First-principles data

## freestanding (-111)-oriented monoclinic HfO2 (P21/c) thin film with a thickness of 5 cation layers, after adsorption of 4 HF per 44 Å² on each of the two surfaces
r²SCAN+rVV10 results
remark: not checked against measurements; sensitive to the arrangement of H; the k-mesh can miss a band edge
electron affinity (from the bulk band edge, mean of both faces): 2.10 eV

## nonpolar o-phase (Pbcn) Hf0.5Zr0.5O2 (001) film with 4 layers of metal ions and vacuum on both sides, indices based on a 5.0 × 5.7 × 5.2 Å unit cell, layered Hf/Zr ordering, bare surfaces
r²SCAN+rVV10 results
remark: not checked against measurements; the k-mesh can miss a band edge
electron affinity (from the bulk band edge, mean of both faces): 2.42 eV

## a free-standing (010) film of 6 cation layers cut from polar orthorhombic (Pca21) ZrO2, polar axis c, with 3 H2O taken up on each face per 27 Å² cell
HSE06 on r²SCAN+rVV10 geometries results
remark: not checked against measurements; some molecules are loosely bound and turn easily; sensitive to the arrangement of H; the k-mesh can miss a band edge
electron affinity (from the bulk band edge, mean of both faces): 1.67 eV